Calculated properties

1. BaAs2O6 [C2/c], Bi substituting for As (6-fold site), 1 in 8: optPBE-vdW calculated maximum gap around the Fermi energy 2.240 eV, calculated energy of the lowest unoccupied state relative to the highest occupied state 2.240 eV